chalcopyrite magnesium germanium phosphide
functional: r2SCAN meta-GGA
net magnetic moment μ: 0.00 Bohr magnetons per atom

PaAs in Fm3̄m, #225
functional: r²SCAN+rVV10
net magnetic moment μ: 0.00 Bohr magnetons per atom

Bi₂S₂ICl in Pmm2, #25
functional: r²SCAN+D4
net magnetic moment μ: 0.00 Bohr magnetons per atom

Ga₂₄SnSi₅O₄₈ in P2/m, #10
functional: r²SCANh
net magnetic moment μ: 0.00 Bohr magnetons per atom

LiMg3Zn in R3m
functional: r2SCAN meta-GGA
net magnetic moment μ: 0.00 Bohr magnetons per atom

Cu₃Ni₄SnV₁₆O₄₈ in C2, #5
functional: HSE06 hybrid DFT
remark: the magnetic order is undecided
net magnetic moment μ: 0.12 Bohr magnetons per atom

AgZn₃InS₅ in P1, #1
functional: r²SCAN+rVV10
net magnetic moment μ: 0.00 Bohr magnetons per atom

BaGa₂Se₄ in P4/nbm, #125
functional: r²SCAN+rVV10
net magnetic moment μ: 0.00 Bohr magnetons per atom

ZrTiTe₃ in P2₁/m, #11
functional: r²SCAN+rVV10
remark: the magnetic order is undecided
net magnetic moment μ: 0.00 Bohr magnetons per atom

Gd₂RuCd in Fm3̄m, #225
functional: r2SCAN meta-GGA
net magnetic moment μ: 3.59 Bohr magnetons per atom

BiTe in P-3m1
functional: vdW-DF-cx
net magnetic moment μ: 0.00 Bohr magnetons per atom

B1 indium nitride
functional: r2SCAN meta-GGA
net magnetic moment μ: 0.00 Bohr magnetons per atom

PbMg8Cd7O16 in P-1
functional: r²SCANh
net magnetic moment μ: 0.00 Bohr magnetons per atom

calcite calcium carbonate
functional: r²SCAN+rVV10
net magnetic moment μ: 0.00 Bohr magnetons per atom

AgAlSiSe₄ in I4̄, #82
functional: r2SCAN meta-GGA
net magnetic moment μ: 0.00 Bohr magnetons per atom

Nb2CrB2 in P4/mbm
functional: r2SCAN meta-GGA
remark: the magnetic order is undecided
net magnetic moment μ: 0.03 Bohr magnetons per atom

CsYS₂ in R3̄m, #166
functional: r²SCAN+rVV10
net magnetic moment μ: 0.00 Bohr magnetons per atom

SrPdGa₃ in Cmcm, #63
functional: DFT-LDA
net magnetic moment μ: 0.00 Bohr magnetons per atom

AgAu5Al in P4/mmm
functional: r2SCAN meta-GGA
net magnetic moment μ: 0.00 Bohr magnetons per atom

WNiB in Pnma, #62
functional: r2SCAN meta-GGA
net magnetic moment μ: 0.00 Bohr magnetons per atom

AgZn₂InS₄ in I4̄, #82
functional: HSE06 hybrid DFT
net magnetic moment μ: 0.00 Bohr magnetons per atom

KZn₄Sb₃O₁₂ in R3, #146
functional: r2SCAN meta-GGA
net magnetic moment μ: 0.00 Bohr magnetons per atom

Ag8Mg16GaAl7Te32 in I-42m
functional: HSEsol
net magnetic moment μ: 0.00 Bohr magnetons per atom

LaAlH₆ in R3̄m, #166
functional: HSE06 hybrid DFT
net magnetic moment μ: 0.00 Bohr magnetons per atom

NZP-type BaTi₄(PO₄)₆
functional: HSE06 hybrid DFT
net magnetic moment μ: 0.00 Bohr magnetons per atom

Sr₄Ca₃CdCo₄(PO₄)₈ in P1, #1
functional: r²SCAN+U
net magnetic moment μ: 0.00 Bohr magnetons per atom

NdOSe in Cmce, #64
functional: r²SCAN+D4
remark: 4f moments left out
net magnetic moment μ: 0.00 Bohr magnetons per atom

SnSb₃ in R3̄m, #166
functional: r²SCAN+rVV10
net magnetic moment μ: 0.00 Bohr magnetons per atom

TiIr7 in Fm-3m
functional: r2SCAN meta-GGA
net magnetic moment μ: 0.00 Bohr magnetons per atom

ZrPdSn in Pnma, #62
functional: r2SCAN meta-GGA
net magnetic moment μ: 0.00 Bohr magnetons per atom

thallium pyrovanadate in P3̄m1, #164
functional: r²SCAN+rVV10
net magnetic moment μ: 0.00 Bohr magnetons per atom

TiCrC2 in R-3m
functional: DFT (PBEsol)
net magnetic moment μ: 0.00 Bohr magnetons per atom